First-principles data

When an added F atom (bonded to 1 Ga at 1.76 Å; 0.9 Å into the amorphous SiO2 from the interface at the Ga face (0001) of GaN) at a Ga dangling bond (backed by three N) with added F (charge 0; at the interface at the Ga face (0001) of GaN) in a stack of SiO2 on polar-face GaN is calculated with hybrid DFT (HSE06) (remark: one small model of the interface), the ground-state intrinsic atomic orbital charge q_IAO of F is -0.53 e.